DFT results

pyrite-type PdAs2(111)/hexagonal Cr2AlC(0001) interface by r2SCAN+rVV10 -> work of separation 3.64 J/m², shortest distance across 2.30 Å, contact potential 0.161 eV
cubic ScS(100)/hexagonal Cr2AlC(0001) interface by r2SCAN+rVV10 -> work of separation 2.59 J/m², shortest distance across 2.31 Å, contact potential -1.91 eV
AlOs2Ta5Zr4(010) slab (space group Amm2) by r2SCAN meta-GGA -> work function 3.41 eV
In0.5Ga0.5As0.9375Sb0.0625/AlAs0.125Sb0.875 heterostructure, strained to InP (001) by HSE06+SOC -> electron barrier from the first layer into the second 0.884 eV, hole barrier from the first layer into the second -0.270 eV, calculated first layer's gap 0.562 eV, calculated second layer's gap 1.18 eV
Zn0.3125Cd0.6875Se/Cd0.6875Mg0.3125S0.875Se0.125 heterostructure, strained to InP (001) by HSE06+SOC -> electron barrier from the first layer into the second 0.269 eV, hole barrier from the first layer into the second 0.690 eV, calculated first layer's gap 1.56 eV, calculated second layer's gap 2.52 eV
fcc Al(110)/monoclinic Ga2O3(100) interface, lattice match 2 by r2SCAN+rVV10 (remark: this method failed a lab check: work of separation) -> work of separation 1.09 J/m²
cubic KMgF3(100)/cubic AlAs(100) interface by r2SCAN+rVV10 -> work of separation 0.971 J/m², shortest distance across 1.81 Å, interface dipole -1.55 eV
Fm-3m ThP(100) on F-43m GaSb(100), fit 2 by r2SCAN+rVV10 -> shortest distance across 3.13 Å, interface dipole -1.26 eV
Pt(001) on a bixbyite-structured Sc2O3(110) substrate by r2SCAN+rVV10 with HSE06 band edges -> electron barrier 3.21 eV
orthorhombic InGaN2(100) [wurtzite (11-20)]/tetragonal AgAuF4(100) interface by r2SCAN+rVV10 -> work of separation 2.33 J/m², shortest distance across 1.82 Å, interface dipole -1.13 eV
orthorhombic SrZrO3(010)/orthorhombic Sr2Nb2O7(010) heterostructure, lattice match 2 by r2SCAN+rVV10 with HSE06 band edges -> valence offset (film less substrate) 0.862 eV, conduction offset (film less substrate) 2.11 eV
cubic AgCl(100)/monoclinic Bi2Se3O10(110) interface, lattice match 2 by r2SCAN+rVV10 -> work of separation 0.314 J/m², shortest distance across 2.38 Å, interface dipole 0.369 eV
L12 NbRh3(110)/InSe(0001) (P63/mmc) interface by r2SCAN+rVV10 (remark: this method failed a lab check: work of separation) -> work of separation 1.97 J/m²
ZrCaO3 (space group R-3) by r2SCAN meta-GGA -> shear modulus 63 GPa, Young's modulus 164 GPa; vs experiment: ZrCaO3 (Pnma): Young's modulus = 180 GPa (ceramic)
cubic CeO2(110)/orthorhombic SiS2(010) heterostructure by r2SCAN+rVV10 with HSE06 band edges -> valence offset (film less substrate) 0.580 eV, conduction offset (film less substrate) 0.181 eV
Ti(0001) on a Hf-ended orthorhombic perovskite-structured SrHfO3(101) substrate by r2SCAN+rVV10 (remark: this method failed a lab check: a work of adhesion's change between two substrates) -> work of separation 2.20 J/m², work of adhesion (at most twice the metal's surface energy) 2.20 J/m², contact angle 95.0 degrees